Calculated properties

## LaY2Sb2 [P4/mbm]
r²SCAN+rVV10 results
electric field gradient Vzz at Sb: -6.68 ×10²¹ V/m²
Sb-site field-gradient asymmetry parameter: 0.84
Sb quadrupolar coupling constant CQ (absolute value): 87.7 MHz
highest-frequency Sb NQR line: 23.8 MHz

## BaV2TeO8 [P2_1/c], hydrogen at an interstitial site (H(i)), in the growth that favours it most
r²SCAN with HSE06 band edges results
energy of formation for net charge 0 with the electron chemical potential at the VBM: 0.68 eV

## AuSb3S [P2_1/m]
r²SCAN+rVV10 results
electric field gradient Vzz at Au: 5.81 ×10²¹ V/m²
Au-site field-gradient asymmetry parameter: 0.81
Au quadrupolar coupling constant CQ (absolute value): 76.9 MHz
highest-frequency Au NQR line: 42.5 MHz

## Au2ZnAl [C2/m], gold-197 Mössbauer spectra
r2SCAN results
QS(Au): 0.30 mm/s
electric field gradient Vzz at Au: 2.48 ×10²¹ V/m²
Au-site field-gradient asymmetry parameter: 0.97

## Ru2Ge3 [P-4c2], on the r2SCAN structure
G0W0 from HSE06 results
computed direct band gap: 0.72 eV
experiment: band gap = 0.34 eV (high-temperature, thermal gap)

## TiV2Pt9 [P4/mmm]
r²SCAN with spin–orbit coupling results
magnetocrystalline anisotropy energy: 0.29 meV per magnetic atom
anisotropy field: 6.6 T
hardness parameter κ: 4.05
BH_max limit: 8 kJ/m³

## YCuO3 [Pbcm]
r²SCAN with spin–orbit coupling results
remark: The undoped crystal's own electrons and holes change the coefficient by 10 μV/K or more up to 10¹⁸ per cm³ at 900 K, and the second set's often at heavier doping and lower temperature too. Those values hang on the gap, and on giving electrons and holes the same relaxation time. r2SCAN usually makes a gap too narrow
S_undoped(600 K): 186 μV/K

## HgGa4As4Se [R3m], hole transport
r²SCAN with spin–orbit coupling results
remark: The undoped crystal's own electrons and holes change the coefficient by 10 μV/K or more up to 10¹⁸ per cm³ at 600 K and up to 10¹⁹ at 900 K, and the second set's often at heavier doping and lower temperature too. Those values, of which some even have their sign reversed, hang on the gap, and on giving electrons and holes the same relaxation time. r2SCAN usually makes a gap too narrow. HSE06 gives these bands a gap of 0.90 eV
highest power factor normalised by the relaxation time at 300 K: 3.4 ×10¹⁰ W/(m K² s)
highest power factor normalised by the relaxation time at 600 K: 13 ×10¹⁰ W/(m K² s)
highest power factor normalised by the relaxation time at 900 K: 28 ×10¹⁰ W/(m K² s)

## AlAs(001) with an AuSn overlayer
r²SCAN with HSE06 band edges results
remark: this method failed its lab check
ΦBn: 0.91 eV
ΦBp: 1.08 eV

## La6CrO12 [R-3]
HSE06 with spin–orbit coupling results
remark: The holes are so heavy that they may hop rather than move in bands, which the calculation assumes
intrinsic a-axis conductivity per unit relaxation time (σa/τ) at T = 900 K: 3.4e-05 ×10¹⁸ per Ω m s
undoped conductivity σ along lattice vector c divided by scattering time τ at 900 K: 2.8e-05 ×10¹⁸ per Ω m s

## double perovskite strontium magnesium tungstate [I4/m], tungsten antisite on the magnesium site (W(Mg))
r²SCAN with HSE06 band edges results
ZPL (h⁺ capture at q = +1): 3.68 eV
Franck–Condon relaxation energy on hole trapping by the +1 charge state: 0.73 eV
mean phonon energy ħω for hole capture at q = +1: 74 meV
lower-bound Huang-Rhys factor for capture of a hole by the defect with charge +1: 9.9
classical nonradiative hole-trapping barrier (defect charge +1 before capture): 2.99 eV
free-to-bound emission peak (radiative hole capture, initial q = +1): 2.95 eV

## Ba2MgO3 [C2/c], hole transport
r²SCAN with spin–orbit coupling results
highest power factor normalised by the relaxation time at 300 K: 11 ×10¹⁰ W/(m K² s)
highest power factor normalised by the relaxation time at 600 K: 14 ×10¹⁰ W/(m K² s)
highest power factor normalised by the relaxation time at 900 K: 15 ×10¹⁰ W/(m K² s)

## Ti3VS4 [P2/m]
r²SCAN with spin–orbit coupling results
orbital moment per V atom for M ∥ [0.03 0 1]: -0.019 μB
orbital magnetic moment of vanadium with spins along the b axis: -0.017 μB

## NaScSi2O6 [C2/c]
r2SCAN results
m_pol (holes): 8.1 m0

## Fr3Hg2F9 [P-3m1]
r2SCAN results
electric field gradient Vzz at Hg: 7.20 ×10²¹ V/m²
Hg-site field-gradient asymmetry parameter: 0.34
Hg quadrupolar coupling constant CQ (absolute value): 67.4 MHz
highest-frequency Hg NQR line: 34.3 MHz

## YFe4Al8 [I4/mmm]
r²SCAN with spin–orbit coupling results
magnetic anisotropy constant K: -0.11 MJ/m³
magnetocrystalline anisotropy energy: -0.031 meV per magnetic atom

## YZrAu [P2_1/m], gold-197 Mössbauer spectra
r2SCAN results
QS(Au): 2.51 mm/s
electric field gradient Vzz at Au: 23.5 ×10²¹ V/m²
Au-site field-gradient asymmetry parameter: 0.20

## a-Ti0.8B0.2O1.63N0.18 on top of single-layer WS2
r²SCAN with hybrid band edges results
remark: a learned potential made the glass; this method failed its lab check
electron injection barrier: 0.224 eV

## FeCoAl2 [P4/mmm]
r²SCAN with spin–orbit coupling results
Fe orbital moment for magnetization along the c axis: 0.043 μB
Co orbital moment for magnetization along the c axis: 0.026 μB
iron orbital moment m_orb for S ∥ a: 0.044 μB
cobalt orbital moment m_orb for S ∥ a: 0.030 μB

## Ta on Ga2AsP(001)
r2SCAN results
areal energy density of the interface: 0.29 J/m²

## NaCl-type strontium oxide, substitutional nitrogen on the oxygen site (N(O)), in the growth that favours it most
r²SCAN with HSE06 band edges results
E_form (EF at midgap): 1.16 eV

## PtF4 (platinum tetrafluoride) [Fdd2], substitutional sulfur on the fluorine site (S(F)), site 16b at 0.12 0.09 0.26
r²SCAN with HSE06 band edges results
ZPL (h⁺ capture at q = -1): 3.06 eV
Franck–Condon relaxation energy on hole trapping by the -1 charge state: 0.73 eV
mean phonon energy ħω for hole capture at q = -1: 38 meV
free-to-bound emission peak (radiative hole capture, initial q = -1): 2.33 eV
emission bandwidth at 300 K for hole capture by a center of charge -1: 0.49 eV

## ScAlO3 (scandium aluminate) [P2_1/m], electron transport
HSE06 with spin–orbit coupling results
thermopower S with 1e+18 carriers/cm³ at 900 K: -777 μV/K
thermopower S with 1e+19 carriers/cm³ at 900 K: -578 μV/K
thermopower S with 1e+20 carriers/cm³ at 900 K: -381 μV/K
thermopower S with 1e+21 carriers/cm³ at 900 K: -192 μV/K

## EuI2 [P21/c]
r²SCAN+U results
θCW: 0.63 K
experiment: Curie-Weiss temperature = 5 K (monoclinic)

## Nb2Au [Fmmm]
r2SCAN results
Au quadrupolar coupling constant CQ (absolute value): 247 MHz
highest-frequency Au NQR line: 132 MHz

## Li3Ca2IrO6 [C2/m]
r2SCAN results
electric field gradient Vzz at Ir: 19.8 ×10²¹ V/m²
Ir-site field-gradient asymmetry parameter: 0.23

## SnS/BiClTe vdW heterojunction
r²SCAN+rVV10 results
interlayer dipole step: -0.001 eV

## AgMgAsO4 [I-4]
GW (G0W0 from r²SCAN) results
computed band gap: 4.98 eV

## rock-salt lithium iodide
HSE06 results
zone-center TO phonon frequency: 114 cm^-1
experiment: zone-centre TO phonon = 144 cm⁻¹ (NaCl structure)

## Bi12SnO20 [I23], Cl on O's site, site 8c at 0.19 0.19 0.19
r²SCAN with HSE06 band edges results
(1+/1-) level's depth below the conduction band minimum: 0.40 eV

## KPb2CuF8 [P-1]
r²SCAN shifted to the HSE06 gap results
absorption coefficient at 589 nm from direct transitions: 8.0 per μm

## K2NpI6 [R-3]
r²SCAN+rVV10 results
net magnetisation M of the isolated layer: 3 μB per formula unit
layer thickness d (between outermost atomic centres): 3.48 Å
monolayer strain on release from the crystal: -0.6 %